Computed values

ordered Ga₀.₇₅Al₀.₂₅P in R3m, (0001)-plane biaxial strain: +2.4%, cell clamped out of plane by DFT-PBE => electron effective mass m* 0.14 m0
Zn₄InAlO₇ in P6₃/mmc by HSE06@PBE => theoretical smallest direct gap 2.928 eV
GdCoSb in Pnma by PBE+U => formation energy per atom -0.6 eV atom⁻¹
zirconium(IV) selenide (ZrSe₂), 2D form by PET-OMAD-S (machine-learned potential) => formation energy per atom -1.3 eV atom⁻¹
GaAl3N4 in P-4m2 by DFT-r2SCAN => cell length a 3.115 Å, unit-cell edge length c 8.787 Å, density ρ 4.025 g/cm3, average nearest-neighbor distance 1.898 Å, shortest Al–X distance (X in the first shell) 1.888 Å, longest Al–neighbour distance in the first coordination sphere 1.896 Å
beta-molybdenum digermanide in I4/mmm by revTPSS => density of states within about 0.2 eV of the Fermi energy 0.209 states/eV per atom, average Fermi velocity 4.026 10⁵ m/s
MgZn₅S₆ in Cm, uniaxially strained by +3% along [001], zero transverse strain by HSE06@PBE => theoretical smallest direct gap 3.121 eV
Al8P7As in Pmm2, -1% uniaxial strain along [010] by DFT-PBE => electron effective mass m* 0.32 m0
Ga₂AlN₃ in P6₃mc by DFT-PBEsol => directionally averaged hole effective mass (harmonic mean) 0.583 m0
rutile-type silicon(IV) oxide by DFT-PBE => E − E(P1) 118.7 meV/atom
WMo in Imma, +1.2% uniaxial strain along [010] by DFT-PBEsol => density of states within about 0.2 eV of the Fermi energy 0.532 states/eV per atom, energy relative to the unstrained structure 2.531 meV/atom, tension-positive uniaxial stress 4.348 GPa
NaLiGe₂Ta₂O₁₀ in C2, 2 GPa by HSE06@PBE => theoretical smallest direct gap 5.362 eV
ScInAl₂O₆ in P3̄m1, 6 GPa by DFT-PBEsol => cell length a 3.210 Å, unit-cell edge length c 11.59 Å, density ρ 4.974 g/cm3, average nearest-neighbor distance 1.906 Å, shortest In–X distance (X in the first shell) 2.152 Å, longest In–neighbour distance in the first coordination sphere 2.152 Å
TiMoCSi in R3m, +3.6% [112̄0]/[11̄00] shear strain by DFT-PBEsol => density of states within about 0.2 eV of the Fermi energy 0.773 states/eV per atom, average Fermi velocity 3.519 10⁵ m/s, energy relative to the unstrained structure 3.509 meV/atom, shear stress τ 2.522 GPa
MnFeCo₂Ni₄ in C2/m, -1.2% [001] uniaxial strain by DFT-PBEsol => density of states within about 0.2 eV of the Fermi energy 1.057 states/eV per atom, spin polarization ratio near the Fermi energy -13.04 %, largest single-site spin moment (m_max) 2.759 μB, energy relative to the unstrained structure 1.315 meV/atom, tension-positive uniaxial stress -3.525 GPa
NiPdSi₂ in P2₁/m by MACE-MPA-0 (machine-learned potential) => cell volume per atom 13 Å^3/atom
In2Ga3AlSb6 in P3m1 by DFT-PBE => cell volume per atom 33 Å^3/atom
FeCoF₄ in Cmmm, -0.8% [010] uniaxial strain by vdW-DF-C09 => net spin moment 0.2 μB per atom
monoclinic HfO2 in P21/c, +3% biaxial strain in the (100) plane, other dimensions held by DFT-PBE (remark: doubtful) => electron effective mass m* 1.36 m0
SnZrS2Se2 in P3m1 by TPSS => density of states within about 0.2 eV of the Fermi energy 0.349 states/eV per atom
TaWS₂Se₂, 2D form, +1.6% in-plane uniaxial strain perpendicular to the shortest lattice vector, other dimensions fixed by DFT-PBE => theoretical E_gap 0.0 eV
MnSeO₅ in C2/c by PBE+U => net spin moment 0.4 μB per atom
Sc3InN4 in I4/mmm by DFT-PBE => cell volume per atom 12 Å^3/atom
FeNiC₂O₆ in R3̄ by DFT-PBE (remark: not the ground state) => cell volume per atom 10 Å^3/atom
GaVO₂Se₂ in P6̄m2 by PBE+D3(BJ) => cell volume per atom 15 Å^3/atom
NiPtF6 in R-3, +0.75% biaxial strain in the (0001) plane by DFT (LDA) (remark: doubtful) => electron effective mass m* 6.63 m0
H₂Sb₂HfO₆ in P3̄m1 by DFT-PBE => directionally averaged hole effective mass (harmonic mean) 2.168 m0
Sc₂V₂CoCu in P4/mmm by WC => density of states within about 0.2 eV of the Fermi energy 0.785 states/eV per atom, spin polarization ratio near the Fermi energy 2.13 %, largest single-site spin moment (m_max) 0.645 μB
TiW in R3 by DFT-PBEsol => formation energy per atom 0.1 eV atom⁻¹
ordered Ge₀.₂₅Si₀.₇₅C in Pmm2, 1 GPa by DFT-r2SCAN => density of states within about 0.2 eV of the Fermi energy 0.169 states/eV per atom
zirconium(IV) molybdate (ZrMo₂O₈), 2D form, under an in-plane biaxial strain of +1% by DFT-r2SCAN (remark: doubtful) => directionally averaged hole effective mass (harmonic mean) 5.775 m0
TiNiAl₂ in Pmc2₁, under biaxial strain of +1% in the (100) plane by DFT-PBE => theoretical E_gap 0.0 eV